With r2SCAN, we obtain for orthorhombic Na₂Sn₃ (Fdd2, #43) a formation enthalpy of -0.16 eV per atom.
Calculations on rhombohedral MgHfO₃ (R3̄, #148) (temperature: 300, mass of: Hf, mass: 24.3) with Boltzmann equation in r2SCAN, with Hf's mass set to 24.3 yield a κ_l,avg (300 K, BTE, r2SCAN, mass of one element modified) of 13.13 W/m-K, a largest eigenvalue of κ_lat (r2SCAN, phonon BTE, T = 300 K, one element's mass altered) of 13.45 W/m-K, a κ_lat along the lowest-conductivity axis (T = 300 K, BTE, r²SCAN, mass of one atomic species changed) of 12.49 W/m-K, a κ_L,max/κ_L,min at 300 K (r²SCAN, BTE, mass of one element modified) of 1.08, a mean phonon thermal conductivity of the isotopically pure crystal at 300 K from the Boltzmann transport equation in r2SCAN, with the mass of one element altered of 13.26 W/m-K and an average frequency-normalised phonon broadening at 300 K from Boltzmann transport in r2SCAN with a modified mass for one element of 1.42 %.
Calculations on monoclinic SiSe (P2₁/c, #14) (wavelength: 800, thickness: 600, diameter: 5, bias: 1.2, gap: HSE06, bands: hse06) with a photodiode's simulation (drift-diffusion, with HSE06's gap and carriers and r2SCAN+rVV10's spectrum) yield a photodiode 3 dB bandwidth of 9.86 GHz, a QE (λ = 800 nm) of 53 %, an efficiency-bandwidth product of 5.20 GHz and a photocurrent density at saturation of 2909.9 A/cm².
With r2SCAN, we obtain for the orthorhombic Cs₂GeTe₄(100) surface (Pnma, #62) an E_surf of 0.18 J/m^2.
Calculations on tetragonal Fe₂Co₂Al₇ (I4/mmm, #139) with r2SCAN, with independent particles yield an extinction coefficient k of the film at 193 nm of 2.94 and a thin-film refractive index (n) at λ = 193 nm of 1.56.
Calculations on orthorhombic W₂C (Pbcn, #60) with the bands' velocities (r2SCAN, with PBEsol's spin-orbit correction) yield a bare plasma frequency from the r2SCAN functional, after any correction for spin-orbit effects of 4.33 eV.
With Meep, on r2SCAN+U with the gap of HSE06, we obtain for orthorhombic LiMnVO₄ (Cmcm, #63) an ER of the wire-grid polarizer (WGP) at 193 nm of 31.8 dB and a wire-grid transmittance T at λ = 193 nm of 31 %.
Calculations on D023 ZrAl3 (I4/mmm) (species: O2) with r2SCAN yield a −ΔE_rxn for O₂ uptake of 10.65 eV per molecule and an O₂ mass uptake (step 1) of 13.9 %.
Calculations on InGeSe (R-3m) with optB86b-vdW yield a theoretical band gap E_g of 0.00 eV.
Calculations on triclinic InGa₃O₆ (P1̄, #2) with r2SCAN+rVV10 yield a shear modulus G of 70 GPa and an elastic modulus of 184 GPa.
With r2SCAN+rVV10 with independent particles and r2SCAN+rVV10's gap, we obtain for Zr2Se3S3 (Pm) (gap: own, wavelength: 589, thickness: 500) a polarization-dependent absorption edge shift of 0.38 eV, an optical absorption coefficient α at 589 nm of 9.69 per μm, a photovoltaic efficiency limit for an absorber thickness of 500 nm of 18.1 % and an ε_∞ (IPA) of 9.07.
With r2SCAN, we obtain for the (102) surface of Co2CuGe2 (Pnma) an electron work function of 4.66 eV.
Calculations on tetragonal Mn₂Fe₅Al (I4/mmm, #139) with LDA yield a R(58.4 nm) from TDDFT of 9.9 %, a R(30.4 nm) from TDDFT of 0.48 %, a TD-DFT optical penetration depth δ_p at λ = 58.4 nm of 8.9 nm and a TD-DFT optical penetration depth δ_p at λ = 30.4 nm of 25.9 nm.
With r2SCAN+rVV10 with independent particles and HSE06's gap, where absorption reaches 1 per μm, we obtain for BiCuP2Te6 (R-3) (gap: HSE06, wavelength: 589, thickness: 500) (remark: by direct transitions alone, 0.28 eV above the indirect gap) an E(α = 1 μm⁻¹) of 1.44 eV.
In experiments on MgAl2O4 (Fd-3m), the cohesive energy is 6.101 eV per atom. In experiments on MgAl2O4 (spinel), the density is 3.6 g/cm³ (polycrystal, true density of electrofused product, pores excluded). With r2SCAN, we obtain for CaFe2O4-type MgAl₂O₄ a theoretical density of 3.95 g/cc, an energy relative to the most stable decomposition products of 90 meV atom⁻¹ and a cohesion energy of 6.06 eV per atom.
Calculations on triclinic Sc₄In₂O₉ (P1̄, #2) (gap: G0W0) with G0W0@r2SCAN yield a theoretical minimum direct G0W0 band gap without excitonic effects of 5.53 eV.